crystal	system	functional	result
first transition state in the aqueous cleavage of the Si-O bond of Si(OSiH3)2F-OSiH3 (a cluster model of SiO2) by HF with HCl	3 further explicit waters, etchant at 1 mol/L, its parts already together, associative path; at this point: Si-F forms and H transfer	B3LYP-D4/C-PCM	interatomic distance r(Si-O) for the bond to the departing group 1.620 Å; abs(ν_imag) 184 cm⁻¹; length of the partially formed Si-F bond 2.148 Å; ∠(incoming group···central atom–leaving group) 82 °
second transition state in the aqueous cleavage of the Si-O bond of Si(OH)2-O in the ring Si(OH)2O(SiH2O)4 (a cluster model of SiO2) by water (helped by H3PO4)	3 further explicit waters, etchant at 1 mol/L, associative path; at this point: H transfer	B3LYP-D4/C-PCM	interatomic distance r(Si-O) for the bond to the departing group 1.831 Å; abs(ν_imag) 420 cm⁻¹
transition state 1 of the Si(OH)3-OSi(OH)3 + H2F3⁻ reaction in water (Si–O scission, cluster model of SiO2)	3 further explicit waters, etchant at 1 mol/L, associative path; at this point: Si-F forms	B3LYP-D4/C-PCM	interatomic distance r(Si-O) for the bond to the departing group 1.654 Å; abs(ν_imag) 136 cm⁻¹; length of the partially formed Si-F bond 2.168 Å; ∠(incoming group···central atom–leaving group) 178 °
fourth intermediate in the aqueous cleavage of the Si-O bond of Si(OSiH3)2(NH2)-OSiH3 (a cluster model of silicon oxynitride) by HF	3 further explicit waters, etchant at 1 mol/L, associative path; at this point: adduct	B3LYP-D4/C-PCM	interatomic distance r(Si-O) for the bond to the departing group 1.960 Å; Si–F distance to the incoming group 1.690 Å; bond angle between the newly attached and departing groups 85 °
first intermediate in the aqueous cleavage of the Si-O bond of Si(NHSiH3)(OSiH3)(OH)-OSiH3 (a cluster model of silicon oxynitride) by acid hydrolysis with H3O⁺	3 further explicit waters, etchant at 1 mol/L, associative path; at this point: adduct	B3LYP-D4/C-PCM	interatomic distance r(Si-O) for the bond to the departing group 1.637 Å
SiF3-OSi(OH)3 (SiO2 cluster model) + H3PO4 + H3O⁺ at TS1 of aqueous Si-O bond cleavage	3 further explicit waters, etchant at 1 mol/L, its parts already together, associative path; at this point: Si-O forms and H transfer	B3LYP-D4/C-PCM	interatomic distance r(Si-O) for the bond to the departing group 1.605 Å; abs(ν_imag) 165 cm⁻¹; length of the partially formed Si-O bond 2.234 Å; ∠(incoming group···central atom–leaving group) 85 °
intermediate for Si-O bond breaking in wet etching of SiO2 by aqueous HF2⁻ (cluster model Si(OH)3-OSi(OH)3)	6 further explicit waters, etchant at 1 mol/L, associative path; at this point: adduct	B3LYP-D4/C-PCM	interatomic distance r(Si-O) for the bond to the departing group 1.717 Å; Si–F distance to the incoming group 1.753 Å; bond angle between the newly attached and departing groups 179 °
the reactant complex of the gas-phase silylation Ni(acac)2 + Si2H6 → Ni(SiH3)(acac) + SiH3OC(CH3)(CHC(CH3)(O))	triplet; acac: acetylacetonate	ωB97X-D3(BJ)	Si–O distance (bond formed in the reaction) 3.07 Å; Mayer bond order (MBO) of the Si–O bond created during the reaction 0.02
the first intermediate in the aqueous cleavage of the Si-O bond of Si(NH2)(OH)2-OSiH3 (a cluster model of silicon oxynitride) by water (helped by H3PO4)	3 further explicit waters, etchant at 1 mol/L, associative path; at this point: adduct	B3LYP-D4/C-PCM	interatomic distance r(Si-O) for the bond to the departing group 1.641 Å
the second transition state in the aqueous cleavage of the Si-O bond of Si(OSiH3)(OH)2-OSiH3 (a cluster model of SiO2) by water (helped by H3PO4)	3 further explicit waters, etchant at 1 mol/L, associative path; at this point: 2 H transfers	B3LYP-D4/C-PCM	interatomic distance r(Si-O) for the bond to the departing group 1.811 Å; abs(ν_imag) 610 cm⁻¹
intermediate in the aqueous cleavage of the Si-O bond of Si(OH)3-OSiH3 (a cluster model of SiO2) by F⁻ with NH4⁺	3 further explicit waters, etchant at 1 mol/L, its parts already together, associative path; at this point: adduct	B3LYP-D4/C-PCM	interatomic distance r(Si-O) for the bond to the departing group 1.743 Å; Si–F distance to the incoming group 1.754 Å; bond angle between the newly attached and departing groups 179 °
the fifth transition state in the aqueous cleavage of the Si-O bond of SiF3-OSi(OH)3 (a cluster model of SiO2) by NH3	3 further explicit waters, etchant at 1 mol/L, associative path; at this point: Si-O breaks	B3LYP-D4/C-PCM	interatomic distance r(Si-O) for the bond to the departing group 2.592 Å; abs(ν_imag) 59 cm⁻¹
first transition state (TS1) of Si–O bond cleavage by H2O, assisted by HF, in the Si(OSiH3)(OH)2-OSiH3 cluster model of SiO2 in water	3 further explicit waters, etchant at 1 mol/L, associative path; at this point: Si-O forms	B3LYP-D4/C-PCM	interatomic distance r(Si-O) for the bond to the departing group 1.637 Å; abs(ν_imag) 123 cm⁻¹; length of the partially formed Si-O bond 2.289 Å; ∠(incoming group···central atom–leaving group) 80 °
transition state in the aqueous cleavage of the Si-O bond of Si(CH3)3-OSi(OH)3 (a cluster model of a silylated oxide or low-k film) by water (helped by acetic acid)	3 further explicit waters, etchant at 1 mol/L, direct path with no adduct; at this point: Si-O forms, Si-O breaks and H transfer	B3LYP-D4/C-PCM	interatomic distance r(Si-O) for the bond to the departing group 1.970 Å; abs(ν_imag) 338 cm⁻¹; length of the partially formed Si-O bond 2.073 Å; ∠(incoming group···central atom–leaving group) 174 °
first intermediate in the aqueous cleavage of the Si-O bond of SiF3-OSiH3 (a cluster model of SiO2) by HF with HCl	3 further explicit waters, etchant at 1 mol/L, its parts already together, associative path; at this point: adduct	B3LYP-D4/C-PCM	interatomic distance r(Si-O) for the bond to the departing group 1.672 Å
third transition state in the aqueous cleavage of the Si-O bond of SiF3-OSiH3 (a cluster model of SiO2) by water (helped by NH4⁺)	3 further explicit waters, etchant at 1 mol/L, associative path; at this point: H transfer	B3LYP-D4/C-PCM	interatomic distance r(Si-O) for the bond to the departing group 1.823 Å; abs(ν_imag) 199 cm⁻¹
TS3 structure on the Si–O cleavage pathway of Si(OH)2F-OSi(OH)3 (a molecular model of SiO2) reacting with NH3 in water	3 further explicit waters, etchant at 1 mol/L, associative path; at this point: 3 H transfers	B3LYP-D4/C-PCM	interatomic distance r(Si-O) for the bond to the departing group 1.819 Å; abs(ν_imag) 583 cm⁻¹
fourth intermediate in the aqueous cleavage of the Si-O bond of Si(OH)F2-OSiH3 (a cluster model of SiO2) by HF2⁻ with NH4⁺	3 further explicit waters, etchant at 1 mol/L, its parts already together, associative path; at this point: adduct	B3LYP-D4/C-PCM	interatomic distance r(Si-O) for the bond to the departing group 1.940 Å
second saddle point along the reaction coordinate for Si–O cleavage by H2F3⁻ in water (SiO2 modeled as a Si(OH)3-OSi(OH)3 cluster)	3 further explicit waters, etchant at 1 mol/L, associative path; at this point: Si-O breaks and H transfer	B3LYP-D4/C-PCM	interatomic distance r(Si-O) for the bond to the departing group 1.948 Å; abs(ν_imag) 442 cm⁻¹
third transition state in the aqueous cleavage of the Si-O bond of Si(OSiH3)2(OH)-OSiH3 (a cluster model of SiO2) by HF with acetic acid	3 further explicit waters, etchant at 1 mol/L, its parts already together, associative path; at this point: Si-O breaks	B3LYP-D4/C-PCM	interatomic distance r(Si-O) for the bond to the departing group 2.180 Å; abs(ν_imag) 89 cm⁻¹
homogeneous gas-phase protolytic reaction between SiH2Cl2 and H2O2 producing SiHCl2OOH and H2	-	ωB97X-D3(BJ)	distance between the newly bonded Si and O atoms in the first product 1.66 Å; Mayer bond order of the new Si-O bond in the first product 1.22; Hirshfeld charge of Si in the first product 0.39 e; r(H-H) for the newly formed bond in product 2 0.76 Å; second-product Mayer bond order for the new H-H bond 1.00
the first transition state in the aqueous cleavage of the Si-O bond of Si(OH)3-OSi(OH)3 (a cluster model of SiO2) by OH⁻ with N(CH3)4⁺	3 further explicit waters, etchant at 1 mol/L, its parts already together, associative path; at this point: Si-O forms and 2 H transfers	B3LYP-D4/C-PCM	interatomic distance r(Si-O) for the bond to the departing group 1.652 Å; abs(ν_imag) 1064 cm⁻¹; length of the partially formed Si-O bond 1.913 Å; ∠(incoming group···central atom–leaving group) 90 °
aqueous species Si(OH)3–OHf(OH)3	prior to attack on the bond marked by the dash	B3LYP-D4/C-PCM	interatomic distance r(Si-O) for the bond to the departing group 1.604 Å
second intermediate in the aqueous cleavage of the Si-O bond of SiF3-OSi(OH)3 (a cluster model of SiO2) by water (helped by H2PO4⁻)	3 further explicit waters, etchant at 1 mol/L, associative path; at this point: adduct	B3LYP-D4/C-PCM	interatomic distance r(Si-O) for the bond to the departing group 1.659 Å
the second transition state in the aqueous cleavage of the Si-O bond of Si(OH)2-O in the ring Si(OH)2O(Si(OH)2O) (a cluster model of strained SiO2) by water	3 further explicit waters, in pure water, associative path; at this point: H transfer	B3LYP-D4/C-PCM	interatomic distance r(Si-O) for the bond to the departing group 1.833 Å; abs(ν_imag) 551 cm⁻¹
second transition state in the aqueous cleavage of the Si-O bond of Si(OPO(OH)2)(OSiH3)2-OSiH3 (a cluster model of SiO2) by OH⁻	3 further explicit waters, etchant at 1 mol/L, associative path; at this point: Si-O breaks and H transfer	B3LYP-D4/C-PCM	interatomic distance r(Si-O) for the bond to the departing group 1.896 Å; abs(ν_imag) 694 cm⁻¹
the first transition state in the aqueous cleavage of the Si-O bond of Si(OH)2F-OSi(OH)3 (a cluster model of SiO2) by H2SO4	3 further explicit waters, etchant at 1 mol/L, its parts already together, associative path; at this point: Si-O forms and H transfer	B3LYP-D4/C-PCM	interatomic distance r(Si-O) for the bond to the departing group 1.650 Å; abs(ν_imag) 706 cm⁻¹; length of the partially formed Si-O bond 1.986 Å; ∠(incoming group···central atom–leaving group) 85 °
second saddle point along the reaction path for Si–O bond rupture by H3PO4 in water-solvated SiF3-OSi(OH)2F (cluster model for SiO2)	3 further explicit waters, etchant at 1 mol/L, associative path; at this point: Si-O forms	B3LYP-D4/C-PCM	interatomic distance r(Si-O) for the bond to the departing group 1.677 Å; abs(ν_imag) 75 cm⁻¹; length of the partially formed Si-O bond 2.922 Å; ∠(incoming group···central atom–leaving group) 71 °
first transition state in the aqueous cleavage of the Si-O bond of SiF3-OB(OH)2 (a cluster model of borosilicate glass) by OH⁻	3 further explicit waters, etchant at 1 mol/L, associative path; at this point: Si-O forms and H transfer	B3LYP-D4/C-PCM	interatomic distance r(Si-O) for the bond to the departing group 1.583 Å; abs(ν_imag) 94 cm⁻¹; length of the partially formed Si-O bond 2.572 Å; ∠(incoming group···central atom–leaving group) 83 °
homogeneous gas-phase protolytic reaction between SiH(CH3)3 and HCOOH producing Si(CH3)3(OCHO) and H2	-	ωB97X-D3(BJ)	distance between the newly bonded Si and O atoms in the first product 1.72 Å; Mayer bond order of the new Si-O bond in the first product 0.98; Hirshfeld charge of Si in the first product 0.45 e; r(H-H) for the newly formed bond in product 2 0.76 Å; second-product Mayer bond order for the new H-H bond 1.00
first intermediate in the aqueous cleavage of the Si-O bond of Si(OH)3-OSi(OH)3 (a cluster model of SiO2) by HF with acetic acid	3 further explicit waters, etchant at 1 mol/L, its parts already together, associative path; at this point: adduct	B3LYP-D4/C-PCM	interatomic distance r(Si-O) for the bond to the departing group 1.721 Å; Si–F distance to the incoming group 1.742 Å; bond angle between the newly attached and departing groups 177 °
the first transition state in the aqueous cleavage of the Si-O bond of Si(OH)3-OCH3 (a cluster model of deposited SiO2) by OH⁻	3 further explicit waters, etchant at 1 mol/L, associative path; at this point: Si-O forms	B3LYP-D4/C-PCM	interatomic distance r(Si-O) for the bond to the departing group 1.674 Å; abs(ν_imag) 177 cm⁻¹; length of the partially formed Si-O bond 2.387 Å; ∠(incoming group···central atom–leaving group) 175 °